SiH2F(a) → SiHF(a) + H(a) on the Mo(111) facet by harmonic transition-state theory on optB88-vdW//rev-vdW-DF2 (remark: the same calculation in rev-vdW-DF2 missed its lab check on barriers) -> log10 of the forward rate constant in s⁻¹ at 200 °C 10.2, log10 of the forward rate constant in s⁻¹ at 300 °C 10.7, log10 of the forward rate constant in s⁻¹ at 400 °C 11.1, 300 °C reverse rate constant per site at unit coverages, log10(k/s⁻¹) 8.7
the reaction RuH(PF2)* → Ru(PF2)* + H* on Ru(0001) by harmonic transition-state theory on rev-vdW-DF2 (remark: this method missed its lab check on barriers) -> log10 of the forward rate constant in s⁻¹ at 200 °C 12.2, log10 of the forward rate constant in s⁻¹ at 300 °C 12.3, log10 of the forward rate constant in s⁻¹ at 400 °C 12.4, 300 °C reverse rate constant per site at unit coverages, log10(k/s⁻¹) 12.4